| Compound | Symmetry | Method | E_f [eV/atom] |
|---|---|---|---|
| CoF3He | I41/amd, no. 141 | r2SCAN+U | -1.67 |
| SrAuSi3 | I4mm | GGA-PBE | -0.37 |
| AsKMn4Te3 | Cmcm, no. 63 | r2SCAN+rVV10 | -0.65 |
| PSSe | Fdd2, no. 43 | r²SCAN | -0.05 |
| Cs2CdPdBr6 | Fm-3m | r2SCAN+rVV10 | -1.26 |
| Ba2SnI6 | P-3m1 | r2SCAN+rVV10 | -1.47 |
| B2Os3SiTa3 | P-62m, no. 189 | r²SCAN | -0.49 |
| C2NTa3 | P63mc, no. 186 | r²SCAN | -0.81 |